Calculated properties

crystal, symmetry, theory, remark, E_form [eV per atom], observed
Au2CdSiTe4, "I-42m, No. 121", LAK, doubtful: it includes the strain energy of another functional's geometry, -0.18, -
In2Ga3AsBi4, "Imm2, No. 44", r2SCAN, -, -0.08, -
Al3PAsSb, "P3m1, No. 156", LDA, -, -0.36, -
Sn2TeS6, "P-31m, No. 162", PET-OMat-S+D3(BJ) (machine-learned potential), -, -0.38, -
VNbCN, "I41md, No. 109", optB88-vdW, doubtful: it includes the strain energy of another functional's geometry, -0.86, -
Ti2VAl2, "Amm2, No. 38", PBEsol, -, -0.26, -
TaNb2Au6In3, "Cmmm, No. 65", LDA, doubtful: it includes the strain energy of another functional's geometry, -0.15, -
β-WB, -, PBEsol, -, -0.41, "WB (α, tetragonal Bg α-MoB-type, I41/amd): formation enthalpy -63 kJ/mol (298 K)"
PtRh4Au4, "I4/mmm, No. 139", BEEF-vdW, -, 0.16, -
ZrSc5Ru2Pt4, "I4/mmm, No. 139", PBEsol, -, -0.98, -
AgAuZnGeTe4, "I-4, No. 82", r2SCAN, -, -0.19, -
InAl2GaN2Sb2, "Pm, No. 6", MS0, -, -0.23, -
Sc2RhZn, "P4/mmm, No. 123", AM05, -, -0.65, -
Ba2SrSeO6, "Fm-3m, No. 225", LDA, -, -2.49, -
PdAuCu2, R3m, AM05, doubtful: it includes the strain energy of another functional's geometry, -0.01, -
Ta2BP, "P63/mmc, No. 194", HSE06, -, -1.00, -
WCuNi2, "I-4m2, No. 119", PET-OMat-S (machine-learned potential), -, 0.13, -
TiMo3S6Te2, "P3m1, No. 156", rVV10, -, -0.81, -
Ta3Ir, "Pm-3n, No. 223", BEEF-vdW, -, -0.46, -
MgZn3S2Te2, "Pm, No. 6", PET-OMAD-S (machine-learned potential), -, -0.65, -
BeHgZn2S4, "R3m, No. 160", PET-OMAD-S+D3(BJ) (machine-learned potential), -, -0.72, -
Ba4Zn, I4/m, HSE06, -, -0.06, -
WAsO4, Amm2, HSE06, -, -1.54, -
SrMgAl4, "P6/mmm, No. 191", vdW-DF-cx, -, -0.19, -
Zr2N2Se, "P-3m1, No. 164", PBEsol, -, -1.73, -
Sc2SeP, "R-3m, No. 166", HSE06, doubtful: it includes the strain energy of another functional's geometry, -1.83, -
BeInAlS4, I-4, r²SCAN+rVV10, -, -1.14, -
GaS, "R-3m, No. 166", HSE06+D3(BJ), doubtful: it includes the strain energy of another functional's geometry, -0.82, "GaS (P63/mmc): formation enthalpy -46.4 kcal/mol (298 K, combustion calorimetry)"
SrRhSi6, P4/mmm, r²SCAN+SOC, -, -0.28, -
half-Heusler LiCdP, -, LDA, -, -0.50, -
MgCdHgZnS4, Pm, r2SCAN, -, -0.92, -
In2Ge2S7, "Fd-3m, No. 227", LAK, doubtful: it includes the strain energy of another functional's geometry, -0.25, -